We ran DFT-r2SCAN on an O atom (bonded to 2 Ga and 1 Zn; 3.29 Å from the defect) at an O vacancy (charge 0; the missing O was bonded to 2 Ga and 1 Zn; nearest metals Zn at 1.5 Å, Ga at 1.6 Å, Ga at 1.8 Å, Ga at 3.1 Å and Ga at 3.3 Å) in amorphous oxide of Ga and Zn in the atomic ratio 2:1 (remark: not checked against measurements; a learned potential made the glass; with the core hole its sign may differ) and found that its initial-state oxygen 1s core-electron binding energy minus its mean value in the film without defects is 0.00 eV and its ΔE_B(O 1s, initial state) with respect to the same site in the defect-free cell is -0.04 eV.

We ran LAK on r2SCAN geometries on an O atom (bonded to 2 In and 2 Zn at 2.03 to 2.24 Å) in amorphous oxide of In and Zn in the atomic ratio 2:1 (defect-free quenched configuration #8) (remark: such values missed their lab check; a learned potential made the glass; the sign means little, as η is near 1) and found that its ¹⁷O C_Q is 4.02 MHz.

When the Nb_Ga defect in GaP (charge +1, spin 1/2, about D2d symmetry, nucleus: P with 4 Ga at 2.35 to 2.37 Å, 5.94 Å from the atom with the most spin, mean of 4 alike) is calculated with r2SCAN on HSE06 geometries (remark: the isotropic part lacks core polarization), the isotropic ³¹P hyperfine coupling constant is -1.85 MHz and the dipolar ³¹P hyperfine coupling T (A∥ = A_iso + 2T) is -0.82 MHz.

We ran PBEsol on HSE06 geometries on Mg on Al's site next to interstitial H in wurtzite AlN (P63mc) (charge -1, spin 1/2, about Cs symmetry, nucleus: Mg with 4 N at 2.02 to 2.05 Å, part of the defect, 2.32 Å from the atom with the most spin) (remark: this charge is never the stable one) and found that its ²⁵Mg quadrupolar coupling constant C_Q is 2.24 MHz and its N↑ − N↓ in the atom's Voronoi cell is 0.000 electrons.

We ran LAK with a full core hole on r2SCAN geometries on an O atom (neighbours Ga at 1.86 Å (which has 4 O), Ga at 1.93 Å (4 O), Ga at 2.14 Å (5 O), Zn at 2.24 Å (6 O)) in amorphous phase of In-Ga-Zn-O with 1:2:1 cation stoichiometry (defect-free quenched configuration #7, spectral broadening 1 eV, measured ZnO peak used as the energy calibration standard) (remark: not checked against measurements; a learned potential made the glass) and found that its O K-edge XANES peak height (absolute cross section, peak 1 of 2) is 1.37 Mb and its X-ray absorption cross-section σ at the 2nd of 2 O K-edge peaks is 0.88 Mb.

We ran r2SCAN+rVV10 on the reaction Si-H* + TaCl5 → Si-Cl* + TaHCl4 (ligand's swap with surface hydrogen) on Si(100)-(2×1), with one H on each dimer atom (1.18 nm² cell) and found that its transition-state shift in the cell's outward dipole with respect to the surface before the reaction step is -0.12 e Å, its Hirshfeld (stockholder) charge of the reacting Si atom in the transition structure is 0.10 e, its Hirshfeld (stockholder) charge of the reacting H atom in the transition structure is -0.15 e, its Hirshfeld (stockholder) charge of the reacting Ta atom in the transition structure is 0.78 e, its Hirshfeld (stockholder) charge of the reacting Cl atom in the transition structure is -0.09 e and its difference in surface-normal dipole per cell, reacted surface without any gaseous product minus the step's starting surface (positive towards the vacuum) is -0.13 e Å.

We ran DFT-PBEsol on an ordered alloy with Mo substituting for 1 of 8 Ti atoms in TiN (Fm-3m) (neutral Ti7MoN8 cell of symmetry Fm-3m, in tension along [100], other stresses relaxed) and found that its true stress at 1% tensile strain is 5.90 GPa, its true stress at 2.5% tensile strain is 13.4 GPa, its true stress at 5% tensile strain is 23.2 GPa, its true stress at 7.5% tensile strain is 29.8 GPa, its true stress at 10% tensile strain is 33.6 GPa and its true stress at 12.5% tensile strain is 35.3 GPa.

When F on C's site next to vanadium (V, which isn't a vacancy) on Si's site in 4H-SiC (P63mc) (4H polytype, charge -1, spin 3/2, on the hexagonal site of Si and the quasi-cubic site of C, about Cs symmetry, nucleus: V with 1 F at 1.97 Å and 3 C at 2.04 to 2.13 Å, part of the defect and with the most spin) is calculated with DD-PBE0 on HSE06 geometries, the N↑ − N↓ in the atom's Voronoi cell is 2.184 electrons.

When polar orthorhombic (Pca21) HfO2 with Ba on 6.25% of the cation sites and Nb on 12.5% of the cation sites (stress-free, one quasi-random Hf26Nb4Ba2O64 cell, single domain, axis 1 the long one and 3 along the polarization as counted from fluorite) is calculated with r2SCAN+rVV10 (remark: not checked against measurements), the 33 component of the piezoelectric strain tensor d is -1.3 pm/V, the 31 component of the piezoelectric strain tensor d is -5.1 pm/V, the 32 component of the piezoelectric strain tensor d is -3.8 pm/V, the 15 component of the piezoelectric strain tensor d is -4.6 pm/V, the 24 component of the piezoelectric strain tensor d is 6.2 pm/V and the d33,f piezo coefficient of a clamped thin film (c-axis direction) is -4.07 pm/V.

We ran rev-vdW-DF2 on the band of the symmetric Al-C stretch of CH3 bonded to Al (one mode per cell) at the reacting site after the step O-SiMe3* + AlMe3 → O-AlMe2* + SiMe4 (earlier: SiMe3(NMe2) binds at O-H and loses NMe2 as HNMe2) on hydroxylated (101) face of α-cristobalite SiO2 with 4.9 OH nm⁻² present as single silanols (simulation cell of 1.6 nm²) (remark: not checked against measurements; the product may have lower forms; less sure, as it couples to atoms that were held) and found that its infrared intensity I_⊥ (per cell, field perpendicular to the surface plane) is 9.8 km/mol.

When the gas-phase reaction Hf(MeCp)2(CH3)2 + cyclo[OSiH2OSiH2OSiH2] → Hf(OSiH2OSiH2OSiH2(cyclo[C(CH3)CHCHCHCH]))(MeCp)(CH3)2 (second reactant: a molecular model of a siloxane ring of three Si; surface modeled: silica) is calculated with ωB97X-D3(BJ), the Hirshfeld charge of the hafnium atom in the product is 0.67 e and the q_Hirshfeld(Si) at the reaction site in the product is 0.40 e.

We ran PBEsol on HSE06 geometries on Cd on Ga's site next to F on N's site in wurtzite GaN (P63mc) (charge 0, spin 1/2, about C1 symmetry, nucleus: N with 4 Ga at 1.93 to 1.95 Å, 1.94 Å from the atom with the most spin, the lower in isotropic coupling's size of 2 such) (remark: this charge is never the stable one) and found that its a_iso(¹⁴N) is 27.0 MHz, its ¹⁴N dipolar HFCC A_dip (A∥ = A_iso + 2A_dip) is 2.62 MHz, its ¹⁴N quadrupole coupling constant e²qQ/h is -0.25 MHz and its N↑ − N↓ in the atom's Voronoi cell is 0.063 electrons.

When Si(CH3)2(OC(CH3)(CHC(CH3)(O)))* → Si(CH3)(OC(CH3)(CHC(CH3)(O)))* + CH3* on the Pt(111) surface is calculated with r2SCAN+rVV10//rev-vdW-DF2 (remark: not checked against measurements), the reaction energy at infinite separation of the adsorbed species is -0.67 eV.

When anatase TiO2:In,F (1 In replacing Ti, 1 F replacing O, 16-formula-unit cell) (most stable configuration found, fully relaxed cell, orthorhombic Pmm2) is calculated with HSE06 on r2SCAN+rVV10 geometries (remark: not checked against measurements), the theoretical band gap is 3.71 eV.

We ran rev-vdW-DF2 on Rh(cyclo[CH2CH2CHCHCH2CHCHCH]) adsorbed on Rh(100) (remark: this method missed its lab check) and found that its formation energy, ΔE_form, using solid Rh, CH4 gas and H2 gas as references is 6.85 eV.

We ran ωB97M-V/C-PCM//B3LYP-D4 on the aqueous oxidation of the Si-As bond of SiH2(OH)-AsH2 (a cluster model of arsenic-doped silicon) by H2O2 with HCl (1 mol dm⁻³ preassociated etchant, 3 further water molecules treated explicitly, oxidation in more than one elementary step) (remark: this method missed its lab check) and found that its G(reactant complex) − G(separated reactants) at 25 °C is 26.8 kJ/mol, its G_rel of the 1st intermediate (adduct, T = 25 °C, referenced to separated reactants) is 34.9 kJ/mol, its TS2 free energy referenced to the free reactants (H-transfer step, T = 25 °C) is 41.3 kJ/mol, its G(INT2, adduct) − G(separated reactants) at 25 °C is 43.4 kJ/mol, its TS3 ΔG relative to infinitely separated reactants, As-O bond formation, Si-As bond cleavage, O-O bond cleavage and H transfer, 25 °C is 83.3 kJ/mol and its free energy of the product complex with respect to the isolated reactants at 25 °C is -375.7 kJ/mol.

We ran r2SCAN+rVV10 on the ligand transfer F* + Zn(acac)2 → acac* + ZnF(acac), which hands acac to a top La atom (originally bonded to 9 F) on LaF3(0001) surface (cell area 1.33 nm²) and found that its d(O–La) of the new bond in the product is 2.63 Å.

We ran LDA on r2SCAN+rVV10 geometries on a shorted thin-film capacitor of wurtzite-structured AlN(0001) with Ti-terminated TiN(111) as top and bottom electrodes (8 cation planes thick, rock-salt TiN strained to fit the film, abrupt single-domain model, with 1/3 N added for each outermost cation at its top interface, polarized away from the top interface) (remark: not checked against measurements; includes any change in the interface's reconstruction) and found that its energy change on adding nitrogen to the stoichiometric interface from N2 at 0 K, no correction applied is 0.44 eV per N added.

When an In atom (bonded to 6 O; 3.86 Å from the defect) at an O vacancy holding two H (charge +2; as one H on metal and a hydroxyl; the missing O was bonded to 1 In, 1 Ga and 1 Zn; nearest metals Zn at 1.9 Å, Ga at 1.9 Å, In at 2.3 Å, Ga at 3.3 Å and In at 3.7 Å) in amorphous In-Ga-Zn oxide (In:Ga:Zn = 3:2:1) is calculated with LAK on r2SCAN geometries (remark: such values missed their lab check, which had only other elements; a learned potential made the glass), the ¹¹⁵In C_Q is 155 MHz.

When the gas-phase ligand exchange NbH3Cp2 + AlCl3 → NbH2Cp2Cl + AlHCl2 is calculated with r2SCAN-D4//ωB97X-D3(BJ) (remark: not checked against measurements), the enthalpy of reaction at 298 K is 69.1 kJ/mol.

When a-In-Ga-Zn-O (In:Ga:Zn = 4:1:1) containing an H_i defect (174-atom model no. 5, E_F = E_CBM, chemical potential from ½H2) is calculated with DFT-HSE06 (remark: a learned potential made the glass; not checked against measurements; includes a lasting rearrangement of the glass), the formation energy of a hydroxyl with two nearby trapped electrons at the most stable site in charge state -1 is 0.37 eV.

When an O vacancy holding one H in amorphous Sn-Zn oxide (Sn:Zn = 2:1) (mean over sites) is calculated with DFT-r2SCAN (remark: a learned potential made the glass; not checked against measurements; leaves out levels buried in the valence band, so may be too shallow; some of its traps are shallow in r2SCAN, and may ionise in a larger cell), the filled Kohn-Sham defect level relative to the conduction band minimum, charge -1 is -0.20 eV.

We ran r2SCAN+rVV10 on a shorted capacitor of wurtzite ZnO (0001) between O-ended IrO2(101) electrodes (8 cation planes thick, rutile IrO2 strained to fit the film, abrupt single-domain model, planes counted from the interface that the polarization points away from) (remark: not checked against measurements) and found that its average Bader charge of the cations in cation plane 1 is 1.28 e, its average Bader charge of the cations in cation plane 2 is 1.27 e, its average Bader charge of the cations in cation plane 3 is 1.27 e, its average Bader charge of the cations in cation plane 4 is 1.27 e, its average Bader charge of the cations in cation plane 5 is 1.27 e and its average Bader charge of the cations in cation plane 6 is 1.27 e.

We ran r2SCAN+rVV10 on polar orthorhombic (Pca21) HfO2 with Sc on 6.25% of the cation sites and compensating vacancies on 1.56% of the O sites ((001) film at 0% biaxial strain, one quasi-random Hf30Sc2O63 cell, uniform polarization reversal with the polar and spacer layers swapping roles) and found that its anion switching displacement relative to the cations (mean) is 0.544 Å and its path-averaged effective charge of an anion is -1.95 e.

When a Cl atom (in ClHInO; bonded to In; accepting an H bond from O) of the adsorbed product of the step O-InCl2* + H2O → O-InCl(OH)* + HCl (earlier: InCl3 monomer binds at O-H and loses Cl as HCl) on a-InGaZnO4 (6.9 OH/nm²) (θ = 0.86 nm⁻²) is calculated with r2SCAN on r2SCAN+rVV10 geometries (remark: one small patch, and a learned potential made the glass; the surface is metastable, as it has a lower form; the product may have lower forms), the net Bader charge of the chlorine atom in the ground state is -0.62 e, the atoms-in-molecules (AIM) charge on Cl with the core vacancy present and its charge counted is 0.09 e and the screening electrons gained by the adsorbate with the core hole (Bader count, which overstates charge transfer) is 0.26.

We ran PBEsol on rescaled r2SCAN geometries on the C_i defect in Re (P63/mmc) (preferred site, C with 6 Re nearest neighbors, CH4 as C source and H2 as by-product) (remark: the same calculation in r2SCAN missed its lab check on heats of solution) and found that its energy of solution ΔE_sol (ZPE not included) is 1.48 eV and its solution energy including r2SCAN zero-point energy is 0.96 eV.

When the first transition state in the aqueous cleavage of the Si-H bond of Si(SiH3)F2-H (a cluster model of silicon) by HF with H3O⁺ (3 further explicit waters, etchant at 1 mol/L, its parts already together, associative path; at this point: Si-F forms and H transfer) is calculated with B3LYP-D4/C-PCM, the Si–H_LG distance (LG: leaving group) is 1.469 Å, the modulus of the imaginary frequency ω_i is 91 cm-1, the Si-F distance (forming bond) is 2.284 Å and the angle between the incoming and leaving groups at the reaction center is 78 °.

We ran PBEsol ΔSCF on r2SCAN+rVV10 geometries on a Cl atom (bonded to Hf, and to Ta of the surface) of intact adsorbed HfCl4 on a-Ta2O5 (4.7 OH/nm²) (θ = 0.79 nm⁻²) (remark: its lab check passed, but had no case like this; one small patch, and a learned potential made the glass; the surface is metastable, as it has a lower form) and found that its Cl 2p3/2 core ionization energy (relative to the vacuum level of the surface with no adsorbate, calibrated using one experimental peak) is 203.31 eV.

When bare SrO-terminated tetragonal SrTiO3(001) after adsorption of 7.4 HF per nm² (cell area 1.21 nm²) is calculated with r2SCAN+rVV10 (remark: a rebuilt layer, which a real surface needn't reach), the pre-modification mean Bader charge, lifted surface Sr bonded to 4 added F is 1.61 e and the post-modification mean Bader charge, lifted surface Sr bonded to 4 added F is 1.72 e.

We ran DFT-PBEsol on a single quintuple layer of Al2SeTe2 in the α-In2Se3 type with Se-Al-Te-Al-Te atomic sheets from the bottom (initialized polar with the tetrahedrally coordinated metal underneath the octahedrally coordinated one, then relaxed) (remark: not checked against measurements; rough, as the gap is nearly or fully closed; another form is lower than the polar one) and found that its theoretical band gap is 0.14 eV.

We ran transition-state theory on RPBE with r2SCAN+rVV10's prefactor on a single Pd adatom at a square-microfacet (A-type) step on the Ir(111) surface (remark: the same calculation in r2SCAN+rVV10 missed its lab check on barriers) and found that its per-path rate constant for hopping along the foot of the step at 25 °C is 940 s⁻¹, its per-path rate constant for hopping along the foot of the step at 100 °C is 85000 s⁻¹, its per-path rate constant for hopping along the foot of the step at 250 °C is 1.5e+07 s⁻¹ and its per-path rate constant for hopping along the foot of the step at 400 °C is 2.5e+08 s⁻¹.

We ran rev-vdW-DF2 on the adjacent Re_Mo–O_Se complex in free-standing monolayer 2H-MoSe2 (remark: such values missed their lab check) and found that its ε(+1/0) − E_v is 0.95 eV, its E_c − ε(+1/0) is 0.55 eV, its ε(+1/0) vs. vacuum is -4.59 eV, its ε(0/-1) − E_v is 1.64 eV, its E_c − ε(0/-1) is -0.14 eV and its ε(0/-1) vs. vacuum is -3.90 eV.